First-principles data

r2SCAN gives orthorhombic CuYBaSe₃ (Pnma, No. 62) a formation energy from the elements of -1.81 eV atom⁻¹.
PBEsol predicts that hexagonal VTa₂B₆ (P6/mmm, No. 191) has a formation energy from the elements of -0.73 eV atom⁻¹.
r2SCAN gives TlAg2Zn2(AsO4)3 (I41/acd) a formation energy from the elements of -1.18 eV atom⁻¹.
r2SCAN predicts that monoclinic ThSc₁₁N₁₂ (C2/m, No. 12) has a formation energy from the elements of -2.09 eV atom⁻¹.
r2SCAN+U+rVV10 gives triclinic Ta₂Co₅Si₂O₁₄ (P1̄, No. 2) a formation energy from the elements of -2.28 eV atom⁻¹.
r2SCAN predicts that tetragonal Sc₂Sr₂BaLi₂O₅Te₂ (I4/mmm, No. 139) has a formation energy from the elements of -2.81 eV atom⁻¹.
r2SCAN gives monoclinic IrBa₂KO₆ (P2₁/c, No. 14) a formation energy from the elements of -1.90 eV atom⁻¹.
r2SCAN predicts that U2Pt2Sn (P42/mnm) has a formation energy from the elements of -0.83 eV atom⁻¹.